* Mo2Co2NiSi4 in P3m1, biaxial ε∥ = -1.5%, (0001) plane: LAK density of states N(E) averaged over approximately EF ± 0.2 eV 0.413 states/eV per atom
* Ga4C in R-3m: LDA density of states N(E) averaged over approximately EF ± 0.2 eV 0.276 states/eV per atom, ΔE relative to P-43m -102.2 meV/atom
* ZrCd2 in Fd-3m: GGA-PBEsol density of states N(E) averaged over approximately EF ± 0.2 eV 1.346 states/eV per atom, Voigt–Reuss–Hill shear modulus 46.26 GPa, isotropic Young's modulus in the Voigt–Reuss–Hill (VRH) scheme 119.8 GPa, elastic modulus C11 156.5 GPa, elastic modulus C12 68.00 GPa, elastic modulus C44 47.66 GPa
* WMoCo6 in P-6m2: GGA-PBEsol density of states N(E) averaged over approximately EF ± 0.2 eV 0.756 states/eV per atom, spin polarisation near the Fermi level -8.66 %, max. atomic spin moment ms 0.335 μB
* PtBi2 in P-3m1, started as P-3m1: GGA-PBEsol density of states N(E) averaged over approximately EF ± 0.2 eV 0.615 states/eV per atom, ΔE relative to Pa-3 44.76 meV/atom
* Ru3Co2Ni in P4/mmm, in the Fe3Co2Ni lattice: PW91 density of states N(E) averaged over approximately EF ± 0.2 eV 1.471 states/eV per atom, spin polarisation near the Fermi level -44.78 %, max. atomic spin moment ms 1.299 μB
* Ti4MoN5 in R-3m: SCAN density of states N(E) averaged over approximately EF ± 0.2 eV 0.401 states/eV per atom
* Sn2GeGa5 in P3m1: TPSS density of states N(E) averaged over approximately EF ± 0.2 eV 0.431 states/eV per atom
* ZrTiGe2Si2 in C2, biaxial ε∥ = +1%, (001) plane: rSCAN density of states N(E) averaged over approximately EF ± 0.2 eV 0.336 states/eV per atom
* HfNbN2 in P-6m2, +2% uniaxial strain along [11-20], other dimensions held: GGA-PBE density of states N(E) averaged over approximately EF ± 0.2 eV 0.376 states/eV per atom, average Fermi velocity 4.386 10⁵ m/s, energy difference ΔE with respect to the unstrained lattice 6.650 meV/atom, stress along the uniaxial loading direction (positive for tension) 9.784 GPa
* 1T-TiSe2 in P-3m1, at 4.5 GPa: GFN1-xTB (tight binding) (remark: doubtful: it relaxed to a cell whose proportions differ from the given one's by over 8%) density of states N(E) averaged over approximately EF ± 0.2 eV 0.724 states/eV per atom, average Fermi velocity 1.049 10⁵ m/s
* MgPbSe2 in P4mm, pressure: 2 GPa: vdW-DF-cx (remark: doubtful) density of states N(E) averaged over approximately EF ± 0.2 eV 0.034 states/eV per atom
* Si2CGe in R3m: r2SCAN+SOC density of states N(E) averaged over approximately EF ± 0.2 eV 0.164 states/eV per atom
* PtNiGeSi in Pmn2_1, +3% [010] uniaxial strain: LAK density of states N(E) averaged over approximately EF ± 0.2 eV 0.253 states/eV per atom
* CoPdNi in P3m1, biaxial ε∥ = +3%, (11-20) plane: GGA-PBEsol density of states N(E) averaged over approximately EF ± 0.2 eV 1.263 states/eV per atom, average Fermi velocity 2.970 10⁵ m/s, spin polarisation near the Fermi level -70.82 %, max. atomic spin moment ms 1.846 μB, energy difference ΔE with respect to the unstrained lattice 25.09 meV/atom, half-trace of the in-plane stress tensor (compression negative) 10.80 GPa
* Pt2SbAs in P-6m2: r²SCAN (remark: doubtful: the average over energy may be far from the value at the Fermi level itself, and can even change the other way) density of states N(E) averaged over approximately EF ± 0.2 eV 0.448 states/eV per atom
* LaRe3Si2 in P6/mmm: LDA (VWN) (remark: doubtful) density of states N(E) averaged over approximately EF ± 0.2 eV 0.782 states/eV per atom
* TiNbMo2 in C2/m, +3% shear deformation between [001] and [010]: LDA density of states N(E) averaged over approximately EF ± 0.2 eV 1.055 states/eV per atom, average Fermi velocity 4.791 10⁵ m/s, energy difference ΔE with respect to the unstrained lattice 3.555 meV/atom, shearing stress 2.440 GPa
* zinc-blende indium monobismuthide: GGA-PBEsol (remark: doubtful) density of states N(E) averaged over approximately EF ± 0.2 eV 0.099 states/eV per atom, ΔE relative to P4/nmm 65.67 meV/atom
* RuTiCN in P3m1: PBE+SOC density of states N(E) averaged over approximately EF ± 0.2 eV 0.567 states/eV per atom
* ZnB4In in Pmmm: TPSS density of states N(E) averaged over approximately EF ± 0.2 eV 0.146 states/eV per atom
* Co3PdSi4 in R3, biaxial ε∥ = +1%, (10-10) plane: GGA-PBEsol density of states N(E) averaged over approximately EF ± 0.2 eV 0.427 states/eV per atom, energy difference ΔE with respect to the unstrained lattice 2.554 meV/atom, half-trace of the in-plane stress tensor (compression negative) 3.580 GPa
* HfZrSe4 in Cmmm, pressure: 4 GPa: AM05 density of states N(E) averaged over approximately EF ± 0.2 eV 0.086 states/eV per atom
* V4CrN5 in I4/m: LDA density of states N(E) averaged over approximately EF ± 0.2 eV 0.776 states/eV per atom, spin polarisation near the Fermi level 29.20 %, max. atomic spin moment ms 2.170 μB
* NiMo in P4/mmm: GGA-PBEsol density of states N(E) averaged over approximately EF ± 0.2 eV 1.062 states/eV per atom, average Fermi velocity 3.896 10⁵ m/s
* MnNiAl2 in P4/mmm: rVV10 density of states N(E) averaged over approximately EF ± 0.2 eV 0.546 states/eV per atom, average Fermi velocity 3.700 10⁵ m/s, spin polarisation near the Fermi level -47.53 %, max. atomic spin moment ms 1.021 μB
* PbTi2ZrS6 in P4/mmm: GGA-PBE (remark: doubtful) density of states N(E) averaged over approximately EF ± 0.2 eV 0.624 states/eV per atom
* theta-Ni2Si in P63/mmc: revPBE density of states N(E) averaged over approximately EF ± 0.2 eV 0.542 states/eV per atom
* NbSnS2Se2 in P2/m, biaxial ε∥ = -2.4%, (100) plane: GGA-PBE density of states N(E) averaged over approximately EF ± 0.2 eV 0.442 states/eV per atom
* AsBNP in P3m1: GGA-PBEsol density of states N(E) averaged over approximately EF ± 0.2 eV 0.410 states/eV per atom, average Fermi velocity 3.918 10⁵ m/s
* Cd2SSe in P4/mmm, biaxial ε∥ = +1%, (001) plane: WC (remark: doubtful) density of states N(E) averaged over approximately EF ± 0.2 eV 0.119 states/eV per atom
* ScGe3B3 in R3m: GGA-PBE density of states N(E) averaged over approximately EF ± 0.2 eV 0.484 states/eV per atom